{"compound": "indium gallium zinc oxide", "space_group": "#160", "system": "vanadium-on-zinc substitution, ordered structure, charge state +3, phonon-carrier scattering neglected, directionally averaged", "method": "PBEsol (partly with r²SCAN force constants) + T-matrix and Boltzmann transport", "remark": "the same calculation in r2SCAN missed its lab check on dopants that give free carriers; the defect's scattering is probably a little low; the real, disordered material conducts heat much less well", "300 K lattice thermal conductivity at a defect density of 1E17 cm-3 [W/(m·K)]": 23.2, "lattice thermal conductivity at 300 K for a defect concentration of 1 × 10¹⁸ cm⁻³ [W/(m·K)]": 23.1, "κL at 300 K with 1 × 10¹⁹ defects/cm³ [W/(m·K)]": 21.9, "κ_latt(300 K) at a defect concentration of 1×10²⁰ cm⁻³ [W/(m·K)]": 16.8, "lattice part of the thermal conductivity at 300 K with 1 × 10²¹ defects per cm³ [W/(m·K)]": 9.03}
{"compound": "zinc-blende indium(III) phosphide", "system": "hydrogen at an interstitial site, charge state -1, free-carrier scattering neglected, defect concentration 1 × 10²⁰ cm⁻³", "method": "r²SCAN + T-matrix and Boltzmann transport", "remark": "this method missed its lab check on dopants that give free carriers; the defect's scattering is probably a little low; rough, as an atom is too loosely held to be harmonic", "lattice contribution to thermal conductivity at 300 K including boundary scattering with Lb = 20 nm [W/(m·K)]": 3.86, "lattice contribution to thermal conductivity at 300 K including boundary scattering with Lb = 100 nm [W/(m·K)]": 8.29, "lattice contribution to thermal conductivity at 300 K including boundary scattering with Lb = 1000 nm [W/(m·K)]": 14.1}
{"compound": "4H-SiC", "space_group": "P63mc", "system": "Mg on C's site, 4H polytype, quasi-cubic (k) C site, charge +4, Mg relaxed off the site, like an interstitial beside a vacancy, no free-carrier scattering, averaged over directions", "method": "HSE06 (partly with r²SCAN force constants) + T-matrix and Boltzmann transport", "remark": "the same calculation in r2SCAN missed its lab check on dopants that give free carriers; the defect's scattering is probably a little low; rough, as it's largely extrapolated to long waves; from a small supercell, whose images affect the defect strongly; rough, as an atom is too loosely held to be harmonic", "lattice part of the thermal conductivity at 300 K with 1 × 10²¹ defects per cm³ [W/(m·K)]": 36.5}
{"compound": "tetragonal rutile stannic oxide", "system": "boron-on-tin substitution, charge state -1, off-site B (interstitial–vacancy-like), free-carrier scattering neglected, directionally averaged", "method": "r²SCAN + T-matrix and Boltzmann transport", "remark": "this method missed its lab check on dopants that give free carriers; the defect's scattering is probably a little low", "300 K lattice thermal conductivity at a defect density of 1E17 cm-3 [W/(m·K)]": 47.1, "lattice thermal conductivity at 300 K for a defect concentration of 1 × 10¹⁸ cm⁻³ [W/(m·K)]": 46.6, "κL at 300 K with 1 × 10¹⁹ defects/cm³ [W/(m·K)]": 42.9, "κ_latt(300 K) at a defect concentration of 1×10²⁰ cm⁻³ [W/(m·K)]": 27.4, "lattice part of the thermal conductivity at 300 K with 1 × 10²¹ defects per cm³ [W/(m·K)]": 10.9}
{"compound": "BN", "space_group": "F-43m", "system": "interstitial Ni, neutral, 1e20 defects/cm³", "method": "HSE06 (partly with r²SCAN force constants) + T-matrix and Boltzmann transport", "remark": "the same calculation in r2SCAN missed its lab check", "lattice contribution to thermal conductivity at 300 K including boundary scattering with Lb = 20 nm [W/(m·K)]": 51.3, "lattice contribution to thermal conductivity at 300 K including boundary scattering with Lb = 100 nm [W/(m·K)]": 109, "lattice contribution to thermal conductivity at 300 K including boundary scattering with Lb = 1000 nm [W/(m·K)]": 161}
{"compound": "diamond-cubic germanium", "space_group": "#227", "system": "substitutional yttrium, q = -1, Y relaxed off-site, no electron–phonon scattering, defect density 1e20 cm⁻³", "method": "HSE06 (partly with r²SCAN force constants) + T-matrix and Boltzmann transport", "remark": "the same calculation in r2SCAN missed its lab check on dopants that give free carriers; from a small supercell, whose images affect the defect strongly; rough, as an atom is too loosely held to be harmonic", "lattice contribution to thermal conductivity at 300 K including boundary scattering with Lb = 20 nm [W/(m·K)]": 5.57, "lattice contribution to thermal conductivity at 300 K including boundary scattering with Lb = 100 nm [W/(m·K)]": 9.03, "lattice contribution to thermal conductivity at 300 K including boundary scattering with Lb = 1000 nm [W/(m·K)]": 12.6}
{"compound": "beta-silicon nitride", "space_group": "#176", "system": "boron-on-nitrogen substitution, 1 × 10²⁰ cm⁻³ uncharged defects, N sublattice (2c, on the C3 axis), B displaced from the ideal site on relaxation, orientation-averaged", "method": "HSE06 (partly with r²SCAN force constants) + T-matrix and Boltzmann transport", "remark": "the same calculation in r2SCAN missed its lab check; this method makes the pure crystal's conductivity far too high", "κL (300 K, defect mass perturbation only) [W/(m·K)]": 201, "lattice thermal conductivity at 300 K with defect scattering from force-constant changes only [W/(m·K)]": 132}
{"compound": "alpha-gallia", "system": "molybdenum-on-gallium substitution, +3 charge state, excluding phonon scattering by free carriers, isotropic average", "method": "PBEsol (partly with r²SCAN force constants) + T-matrix and Boltzmann transport", "remark": "the same calculation in r2SCAN missed its lab check on dopants that give free carriers; the defect's scattering is probably a little low; the change in the bonds probably reaches beyond the atoms calculated", "300 K lattice thermal conductivity at a defect density of 1E17 cm-3 [W/(m·K)]": 15.2, "lattice thermal conductivity at 300 K for a defect concentration of 1 × 10¹⁸ cm⁻³ [W/(m·K)]": 15.2, "κL at 300 K with 1 × 10¹⁹ defects/cm³ [W/(m·K)]": 14.8, "κ_latt(300 K) at a defect concentration of 1×10²⁰ cm⁻³ [W/(m·K)]": 12.4, "lattice part of the thermal conductivity at 300 K with 1 × 10²¹ defects per cm³ [W/(m·K)]": 6.99}
{"compound": "zinc-blende GeSi", "space_group": "#216", "system": "manganese-on-silicon substitution, chemically ordered model, uncharged defect, 3 unpaired e⁻", "method": "HSE06 (partly with r²SCAN force constants) + T-matrix and Boltzmann transport", "remark": "the same calculation in r2SCAN missed its lab check; leaves out scattering by the defect's spin or reorientation; rough, as it's largely extrapolated to long waves; rough, as its electronic state depends on the k-points; the real, disordered material conducts heat much less well", "lattice part of the thermal conductivity at 300 K with 1 × 10²¹ defects per cm³ [W/(m·K)]": 9.35}
{"compound": "silicon-I", "system": "substitutional gadolinium, off-centre Gd configuration with q = +1, phonon–electron scattering omitted", "method": "r²SCAN + T-matrix and Boltzmann transport", "remark": "this method missed its lab check on dopants that give free carriers", "300 K lattice thermal conductivity at a defect density of 1E17 cm-3 [W/(m·K)]": 163, "lattice thermal conductivity at 300 K for a defect concentration of 1 × 10¹⁸ cm⁻³ [W/(m·K)]": 150, "κL at 300 K with 1 × 10¹⁹ defects/cm³ [W/(m·K)]": 109, "κ_latt(300 K) at a defect concentration of 1×10²⁰ cm⁻³ [W/(m·K)]": 44.4}
{"compound": "aluminum antimonide", "space_group": "#216", "system": "gallium-on-aluminum substitution, with 1 × 10²⁰ cm⁻³ of charge-neutral defects", "method": "r²SCAN + T-matrix and Boltzmann transport", "remark": "this method missed its lab check", "κL (300 K, defect mass perturbation only) [W/(m·K)]": 48.7, "lattice thermal conductivity at 300 K with defect scattering from force-constant changes only [W/(m·K)]": 60.8}
{"compound": "α-aluminium oxide", "space_group": "#167", "system": "bromine-on-oxygen substitution, defects of charge +1 at 1×10²⁰ cm⁻³, no scattering by free electrons or holes, mean over crystal directions", "method": "PBEsol (partly with r²SCAN force constants) + T-matrix and Boltzmann transport", "remark": "the same calculation in r2SCAN missed its lab check on dopants that give free carriers", "κL (300 K, defect mass perturbation only) [W/(m·K)]": 30.1}
{"compound": "C", "space_group": "Fd-3m", "system": "Ni on C's site, charge -1, 3 unpaired electrons, no free-carrier scattering", "method": "PBEsol (partly with r²SCAN force constants) + T-matrix and Boltzmann transport", "remark": "the same calculation in r2SCAN missed its lab check on dopants that give free carriers; leaves out scattering by the defect's spin or reorientation; rough, as it's largely extrapolated to long waves; from a small supercell, whose images affect the defect strongly", "lattice part of the thermal conductivity at 300 K with 1 × 10²¹ defects per cm³ [W/(m·K)]": 185}
{"compound": "cubic boron arsenide", "system": "boron vacancies, charge state -3, free-carrier scattering neglected, defect concentration 1 × 10²⁰ cm⁻³", "method": "r²SCAN + T-matrix and Boltzmann transport", "remark": "this method missed its lab check on dopants that give free carriers; a lower structure may have been missed; this charge state may not be the stable one", "lattice contribution to thermal conductivity at 300 K including boundary scattering with Lb = 20 nm [W/(m·K)]": 16.0, "lattice contribution to thermal conductivity at 300 K including boundary scattering with Lb = 100 nm [W/(m·K)]": 35.1, "lattice contribution to thermal conductivity at 300 K including boundary scattering with Lb = 1000 nm [W/(m·K)]": 59.7}
{"compound": "B3 aluminium phosphide", "system": "hydrogen-on-phosphorus substitution, q = +2, H relaxed off-site, no electron–phonon scattering, defect density 1e20 cm⁻³", "method": "r²SCAN + T-matrix and Boltzmann transport", "remark": "this method missed its lab check on dopants that give free carriers", "κL (300 K, defect mass perturbation only) [W/(m·K)]": 80.8}
{"compound": "bixbyite In2O3", "space_group": "Ia-3", "system": "Fe on In's site, S6-symmetric In site, neutral, 5 unpaired electrons, 1e20 defects/cm³", "method": "HSE06 (partly with r²SCAN force constants) + T-matrix and Boltzmann transport", "remark": "the same calculation in r2SCAN missed its lab check; leaves out scattering by the defect's spin or reorientation", "κL (300 K, defect mass perturbation only) [W/(m·K)]": 12.5, "lattice thermal conductivity at 300 K with defect scattering from force-constant changes only [W/(m·K)]": 12.6}
{"compound": "gallium antimonide-I", "system": "aluminum-on-gallium substitution, zero net charge", "method": "PBEsol (partly with r²SCAN force constants) + T-matrix and Boltzmann transport", "remark": "the same calculation in r2SCAN missed its lab check; the host's gap nearly or wholly closes in this functional", "300 K lattice thermal conductivity at a defect density of 1E17 cm-3 [W/(m·K)]": 29.9, "lattice thermal conductivity at 300 K for a defect concentration of 1 × 10¹⁸ cm⁻³ [W/(m·K)]": 29.9, "κL at 300 K with 1 × 10¹⁹ defects/cm³ [W/(m·K)]": 29.6, "κ_latt(300 K) at a defect concentration of 1×10²⁰ cm⁻³ [W/(m·K)]": 26.8, "lattice part of the thermal conductivity at 300 K with 1 × 10²¹ defects per cm³ [W/(m·K)]": 17.0}
{"compound": "wurtzite AlN", "space_group": "P63mc", "system": "Na on Al's site, charge -2, no free-carrier scattering, 1e20 defects/cm³, averaged over directions", "method": "r²SCAN + T-matrix and Boltzmann transport", "remark": "this method missed its lab check on dopants that give free carriers", "κL (300 K, defect mass perturbation only) [W/(m·K)]": 339}
{"compound": "wurtzite zinc(II) oxide", "space_group": "#186", "system": "bismuth-on-zinc substitution, +1 charge state, excluding phonon scattering by free carriers, isotropic average", "method": "PBEsol (partly with r²SCAN force constants) + T-matrix and Boltzmann transport", "remark": "the same calculation in r2SCAN missed its lab check on dopants that give free carriers; the defect's scattering is probably a little low", "300 K lattice thermal conductivity at a defect density of 1E17 cm-3 [W/(m·K)]": 46.2, "lattice thermal conductivity at 300 K for a defect concentration of 1 × 10¹⁸ cm⁻³ [W/(m·K)]": 44.8, "κL at 300 K with 1 × 10¹⁹ defects/cm³ [W/(m·K)]": 38.3, "κ_latt(300 K) at a defect concentration of 1×10²⁰ cm⁻³ [W/(m·K)]": 23.1, "lattice part of the thermal conductivity at 300 K with 1 × 10²¹ defects per cm³ [W/(m·K)]": 7.73}
{"compound": "monoclinic hafnium dioxide", "space_group": "#14", "system": "hydrogen at an interstitial site, -1 charge state, excluding phonon scattering by free carriers, isotropic average", "method": "HSE06 (partly with r²SCAN force constants) + T-matrix and Boltzmann transport", "remark": "the same calculation in r2SCAN missed its lab check on dopants that give free carriers; the defect's scattering is probably a little low; the host's anharmonic force constants fit less well than usual", "300 K lattice thermal conductivity at a defect density of 1E17 cm-3 [W/(m·K)]": 13.1, "lattice thermal conductivity at 300 K for a defect concentration of 1 × 10¹⁸ cm⁻³ [W/(m·K)]": 13.0, "κL at 300 K with 1 × 10¹⁹ defects/cm³ [W/(m·K)]": 12.8, "κ_latt(300 K) at a defect concentration of 1×10²⁰ cm⁻³ [W/(m·K)]": 11.3, "lattice part of the thermal conductivity at 300 K with 1 × 10²¹ defects per cm³ [W/(m·K)]": 6.92}
{"compound": "zinc-blende indium(III) arsenide", "space_group": "#216", "system": "antimony-on-indium substitution, charge state +2, free-carrier scattering neglected, defect concentration 1 × 10²⁰ cm⁻³", "method": "HSE06 (partly with r²SCAN force constants) + T-matrix and Boltzmann transport", "remark": "the same calculation in r2SCAN missed its lab check on dopants that give free carriers; the defect's scattering is probably a little low", "lattice contribution to thermal conductivity at 300 K including boundary scattering with Lb = 20 nm [W/(m·K)]": 2.97, "lattice contribution to thermal conductivity at 300 K including boundary scattering with Lb = 100 nm [W/(m·K)]": 6.56, "lattice contribution to thermal conductivity at 300 K including boundary scattering with Lb = 1000 nm [W/(m·K)]": 14.1}
{"compound": "zinc-blende gallium(III) arsenide", "space_group": "#216", "system": "cobalt-on-gallium substitution, q = -1, 2S = 3, no scattering by free electrons or holes", "method": "r²SCAN + T-matrix and Boltzmann transport", "remark": "this method missed its lab check on dopants that give free carriers; the defect's scattering is probably a little low; leaves out scattering by the defect's spin or reorientation; the change in the bonds probably reaches beyond the atoms calculated", "300 K lattice thermal conductivity at a defect density of 1E17 cm-3 [W/(m·K)]": 42.6, "lattice thermal conductivity at 300 K for a defect concentration of 1 × 10¹⁸ cm⁻³ [W/(m·K)]": 42.5, "κL at 300 K with 1 × 10¹⁹ defects/cm³ [W/(m·K)]": 42.0, "κ_latt(300 K) at a defect concentration of 1×10²⁰ cm⁻³ [W/(m·K)]": 37.9, "lattice part of the thermal conductivity at 300 K with 1 × 10²¹ defects per cm³ [W/(m·K)]": 23.6}
{"compound": "zinc-blende AlAs", "space_group": "F-43m", "system": "interstitial B, charge +1, no free-carrier scattering, 1e20 defects/cm³", "method": "PBEsol (partly with r²SCAN force constants) + T-matrix and Boltzmann transport", "remark": "the same calculation in r2SCAN missed its lab check on dopants that give free carriers; the defect's scattering is probably a little low; from a small supercell, whose images affect the defect strongly; rough, as a distortion around the defect is nearly unstable; rough, as it relaxed to another structure than r2SCAN's; that move may be an artifact of one k-point", "κL (300 K, massless defect, IFC perturbation only) [W/(m·K)]": 26.5}
{"compound": "zinc-blende GaP", "space_group": "F-43m", "system": "W on Ga's site, charge -1, no free-carrier scattering", "method": "HSE06 (partly with r²SCAN force constants) + T-matrix and Boltzmann transport", "remark": "the same calculation in r2SCAN missed its lab check on dopants that give free carriers; the defect's scattering is probably a little low; from a small supercell, whose images affect the defect strongly", "300 K lattice thermal conductivity at a defect density of 1E17 cm-3 [W/(m·K)]": 113, "lattice thermal conductivity at 300 K for a defect concentration of 1 × 10¹⁸ cm⁻³ [W/(m·K)]": 109, "κL at 300 K with 1 × 10¹⁹ defects/cm³ [W/(m·K)]": 84.8, "κ_latt(300 K) at a defect concentration of 1×10²⁰ cm⁻³ [W/(m·K)]": 42.9, "lattice part of the thermal conductivity at 300 K with 1 × 10²¹ defects per cm³ [W/(m·K)]": 16.4}
{"compound": "zinc-blende ZnSe", "system": "tin-on-zinc substitution, charge state +2, free-carrier scattering neglected, defect concentration 1 × 10²⁰ cm⁻³", "method": "r²SCAN + T-matrix and Boltzmann transport", "remark": "this method missed its lab check on dopants that give free carriers; the defect's scattering is probably a little low; the change in the bonds probably reaches beyond the atoms calculated", "lattice thermal conductivity at 300 K with defect scattering from force-constant changes only [W/(m·K)]": 15.2}